Computed values

r²SCAN gives Y2Rh3Al5 (Cmc21) an average Bader volume per Y atom of 14.8 Å³, an average Bader volume per Rh atom of 31.3 Å³ and an average Bader volume per Al atom of 10.7 Å³.